Computed values

Compound	System	Method	Remark	Result
bare Ag(111) surface	ordered monolayer of the phosphonic acid C11H23O3P (R-PO(OH)2 → RPO3H* + ½ H2, R = undec-10-enyl), 3.97 molecules per nm², 2 per cell	rev-vdW-DF2	this kind of calculation missed its lab check; such changes were mostly too negative	change in work function on coating -0.24 eV
monoclinic gallium sesquioxide	nitrogen atom occupying an oxygen lattice site complexed with a tin atom occupying a gallium lattice site, charge +1, spin 1/2, on the Ga site with 6 O at a mean 2.00 Å and the O site with 3 Ga at a mean 1.87 Å, about Cs symmetry, nucleus: Sn with 5 O at 2.03 to 2.11 Å and 1 N at 2.05 Å, part of the defect, 2.05 Å from the atom with the most spin	r²SCAN on HSE06 geometries	-	net spin on the atom (in its Voronoi cell) -0.004 electrons
migration of the P atom from a deeper site toward the Si-terminated (011) surface of IrSi	axes b < a < c, 1.3 P atoms/nm², from its most stable site 2.15 to 4.3 Å deep to that up to 2.15 Å deep	r²SCAN+rVV10 on rescaled rev-vdW-DF2 geometries	not checked against measurements; a whole plane shifted sideways, so it may depend on the slab's size; the saddle leads to a state with a displaced host atom	overall barrier (without zero-point energy) 0.92 eV
the reaction Si2H6* → 2 SiH3* on Ni-terminated δ-Ni2Si(100) (axes b < a < c) precovered with 2.9 PF3 per nm²	1.05 nm² cell	rev-vdW-DF2	this method missed its lab check on clean surfaces' barriers; the layer rearranges into a higher form than its reference, and a lower one may exist; it may split as it lands; the barrier may be too high, as the path starts above the reactants' lowest state; the saddle has no imaginary mode on a rigid slab; the barrier may be too low, as DFT didn't follow the whole path; an earlier saddle may be higher	activation barrier from the adsorbed reactant 0.88 eV
the reaction Ti(N(CH3)2)3(Cp)* → Ti(N(CH3)2)3* + (Cp)* on N/Ti-terminated TiN(100)	-	RPBE//rev-vdW-DF2	this method puts whole depositions too far uphill	reaction energy (each species adsorbed separately) -1.41 eV
hydroxylated monoclinic ZrO2(-111), with 4.5 bridging OH per nm²	C atom (in C12H29N3Ta; bonded to 3 H and C; one of 7 alike) of the adsorbed product of the step O-H* + Ta(NtBu)(NEt2)3 → O-Ta(NtBu)(NEt2)2* + HNEt2, coverage 0.75 per nm²	PBEsol ΔSCF on r²SCAN+rVV10 geometries	its lab check passed, but had no case like this; the product may have lower forms	core-level C 1s binding energy (from the vacuum level of the adsorbate-free surface, calibrated to one measured line) 289.28 eV
clean Ru(0001) surface	C atom (bonded to H and 2 C, and to Ru of the surface; one of 4 alike) of intact adsorbed CpH, coverage 0.99 per nm²	r²SCAN on r²SCAN+rVV10 geometries	-	Bader charge of C (ground state) -0.09 e; Bader charge of C (with the core hole, counting its charge) -1.14 e; adsorbate's gain of Bader electrons with the core hole (which overstates the charge transfer) 0.81; range of the initial-state C 1s shifts over the like atoms (highest less lowest) 0.26 eV
monolayer WSe₂ capped with amorphous HfO₂	Se atom (bonded to 3 W at 2.49 to 2.52 Å; 3.0 Å from the defect's centre; 1.7 Å into the monolayer WSe2 from the interface) at an O dangling bond (backed by two Hf) with Cl in place of the O (charge 0; 0.9 Å into the amorphous HfO2 from the interface) in a stack	HSE06 on HSE06+D3(BJ) geometries	one small model of the interface	intrinsic-atomic-orbital (IAO) charge of Se (ground state) -0.10 e
HfO₂ on Al₂O₃ (both amorphous)	Al atom (bonded to 4 O at 1.70 to 1.84 Å; 2.6 Å from the defect's centre; 4.4 Å into the amorphous Al2O3 from the interface) at an O vacancy (charge +2; 5.1 Å into the amorphous Al2O3 from the interface) in a stack	PBEsol ΔSCF on HSE06 geometries	atoms' shifts narrowly missed their lab check; one small model of the interface; includes a wider rearrangement of the stack; the frozen core made Al's shifts 12% off in test molecules	core-level Al 2p binding-energy shift (relative to the same atom without the defect) 1.44 eV; initial-state part of the Al 2p shift (relative to the same atom without the defect) 1.48 eV; final-state (screening) part of the Al 2p shift (relative to the same atom without the defect) -0.04 eV
amorphous In-Zn oxide (In:Zn = 2:1)	H atom (neighbours In at 1.79 Å (which has 4 O), Zn at 1.81 Å (4 O); nearest O at 2.48 and 2.73 Å) at an O vacancy holding one H (charge +1; as H on metal; the missing O was bonded to 2 In and 1 Zn; nearest metals Zn at 1.8 Å, In at 2.1 Å, In at 2.6 Å, In at 3.7 Å and Zn at 3.8 Å)	LAK on r²SCAN geometries	such values missed their lab check, which had only other elements; a learned potential made the glass; includes a lasting rearrangement of the glass	quadrupole coupling C_Q of ²H 0.064 MHz; field-gradient asymmetry η 0.34
the reaction RhCl3* → RhCl2* + Cl* on Rh(111) precovered with 9.9 O per nm²	1.01 nm² cell	RPBE//rev-vdW-DF2	the layer rearranges into a higher form than its reference, and a lower one may exist; the search may have missed a lower arrangement of the layer	activation barrier from the adsorbed reactant 0.65 eV; reverse activation barrier from the separately adsorbed products 0.13 eV; energy of the transition state relative to the gas-phase reactant 0.11 eV
the intermediate in the aqueous oxidation of the Si-H bond of Si(SiH3)(OH)2-H (a cluster model of silicon) by H2O2 with F⁻	3 further explicit waters, etchant at 1 mol/L, its parts already together, multistep oxidation; at this point: adduct	B3LYP-D4/C-PCM	-	Si-H distance (bond to the leaving group) 1.483 Å